PBEsol gives Cs2HfCl4Br2 [C2/m, No. 12] ((100)-plane biaxial strain: +3%) a V/N of 33.2 Å3/atom. LDA predicts that Rh3Al [Pm-3m] has a V/N of 13.3 Å3/atom. AM05 gives LuInOSe2 [P4/nmm, No. 129] a V/N of 20.4 Å3/atom. HISS predicts that the Pt-Ag-Cu-Al compound PtAgCuAl [P42/mmc, No. 131] has a V/N of 14.5 Å3/atom.